monoclinic ordered CdSe0.375Te0.625 [#8] | HSE12s | calculated max. energy gap near E_F 1.433 eV | calculated energy of the lowest unoccupied state relative to the highest occupied state 1.433 eV
CsCr5S8 [C2/m] | hybrid DFT (HSE06) (remark: not the ground state) | calculated max. energy gap near E_F 1.685 eV | calculated energy of the lowest unoccupied state relative to the highest occupied state 1.685 eV | maximum site-projected spin moment 3.000 μ_B
triclinic Y3Sc2AlPN5 [#1], intermediate pair configuration | hybrid DFT (HSE06) | calculated max. energy gap near E_F 0.918 eV | calculated energy of the lowest unoccupied state relative to the highest occupied state 0.918 eV
orthorhombic Al2O3 [#60], point defect Ge_O (site 1 of 2), substituted fraction x = 1/24 | Hartree-Fock (remark: doubtful) | calculated max. energy gap near E_F 8.416 eV; vs expt.: undoped Al2O3 (α, R-3c): band gap 8.8 eV (300 K)
monoclinic ordered Ba0.25Sr0.5Ca0.25Se [#10] | GAM | calculated max. energy gap near E_F 2.156 eV | calculated energy of the lowest unoccupied state relative to the highest occupied state 2.156 eV
CdZn2S3 [Cm], In substituting for Cd (site 2 of 2), 1 in 6 | DD-RSH-CAM | calculated max. energy gap near E_F 2.175 eV | maximum site-projected spin moment 0.173 μ_B
orthorhombic ordered AlP0.25As0.25Sb0.5 [#25] | rMGGAC | calculated max. energy gap near E_F 1.442 eV | calculated energy of the lowest unoccupied state relative to the highest occupied state 1.442 eV
BiTlF6 [R-3], Sb substituting for Bi, 1 in 4 | hybrid DFT (HSE06) | calculated max. energy gap near E_F 2.692 eV | calculated energy of the lowest unoccupied state relative to the highest occupied state 2.692 eV